Calculated properties

compound	case	theory	remark	result
bare GaN(10-10)	ordered monolayer of the phosphonic acid C6H6F9O3P (R-PO(OH)2 → RPO3H* + H*, R = 1H,1H,2H,2H-perfluorohexyl, H* on a surface anion), 3.04 molecules per nm², 1 per cell	rev-vdW-DF2	protons moved, so the layer isn't quite the equation's product	number of gauche defects in the chains 0 per cell; average number of bonds to the surface 2 per molecule; mean d(O_mol–Ga_surf) 1.85 Å
OH-terminated 4H-SiC(0001), one OH per outermost Si atom	ordered monolayer of the silanetriol C10H7F17O3Si (O-H* + R-Si(OH)3 → O-Si(OH)2R* + H2O, R = 1H,1H,2H,2H-perfluorodecyl), 3.49 molecules/nm², 2 per cell	rev-vdW-DF2	on the hexagonally stacked one of this polytype's two terraces; the silanes aren't cross-linked	number of gauche defects in the chains 0 per cell; average number of bonds to the surface 1 per molecule; mean d(Si_mol–O_surf) 1.63 Å